{"formula": "Na3LiF4", "sg": "Pm-3m", "xc": "PBE", "highest zone-centre vibration of the computed cell [cm⁻¹]": 336.0}
{"formula": "orthorhombic Cs2Pt3Se4", "sg": "Fmmm", "xc": "PBEsol", "highest zone-centre vibration of the computed cell [cm⁻¹]": 238.3}
{"formula": "B1 AlN", "xc": "r2SCAN", "highest zone-centre vibration of the computed cell [cm⁻¹]": 740.6}
{"formula": "Rb2AgInCl6 double perovskite", "xc": "PBE", "highest zone-centre vibration of the computed cell [cm⁻¹]": 267.3}
{"formula": "tetragonal ordered InAs0.5P0.5", "sg": "P-4m2", "xc": "PBE", "highest zone-centre vibration of the computed cell [cm⁻¹]": 291.5, "energy of mixing from InAs and InP in the F-43m structure [meV/atom]": 7.424}
{"formula": "orthorhombic ordered BiOBr0.5Cl0.5", "sg": "Imma", "xc": "PBE+D3(BJ)", "highest zone-centre vibration of the computed cell [cm⁻¹]": 481.6, "energy of mixing from BiOBr and BiOCl in the P4/nmm structure [meV/atom]": 5.079}
{"formula": "rhombohedral ordered LiTa0.5Nb0.5O3", "sg": "R3", "xc": "PBEsol", "highest zone-centre vibration of the computed cell [cm⁻¹]": 889.0, "energy of mixing from LiNbO3 and LiTaO3 in the R3c structure [meV/atom]": 1.648}
{"formula": "tetragonal ordered Sc0.5Al0.5N", "sg": "P-4m2", "xc": "LDA", "highest zone-centre vibration of the computed cell [cm⁻¹]": 678.2, "energy of mixing from AlN and ScN in the F-43m structure [meV/atom]": 101.0}